Simulation summary

(10-11)-oriented C14 Laves phase NbFe2 surface, terminated by half a plane of Nb over 2 Fe and, on the other side, terminated by half a plane of Nb over Nb and Fe by r²SCAN => γ_avg 2.75 J/m^2, mean direction-averaged surface stress (tensile positive) 1.6 N/m